Simulation summary

Crystal  Symmetry  System  Theory  Remark  Surface energy [J/m2]
MgB2C2  Cmce  (112) surface plane  r2SCAN+rVV10  -  2.04
Ti2Mn3Al  C2/m  (010) surface plane  r²SCAN  -  1.82
dhcp iron monohydride  -  (10-11) surface plane  r²SCAN  -  1.35
NaN3 (sodium azide)  R-3m  (01-12) surface plane  r²SCAN  -  0.16
Hf4Ta3  P6/mmm  (10-13) surface plane  r²SCAN  -  2.04
ZnMn2(PO4)2·H2O  P21/c  (110) surface  r2SCAN+U  -  0.55
LiLa4MoRe2O12  P-1  (112) surface plane  r²SCAN  -  1.24
PbNiO3 (lead nickelate)  Fd-3m  (311) surface plane  r²SCAN  perhaps lowered by a distortion  0.09
Mn3O2Se  C2/c  (100) surface plane  r²SCAN  -  0.35
Ru3Rh  P63/mmc  (20-21) surface plane  PBEsol  -  2.98
H-phase Ti2AlN  -  (10-12) surface plane  r²SCAN  -  2.23
FeCo2Ga4  P4/mmm  (110) surface plane  r²SCAN  -  1.47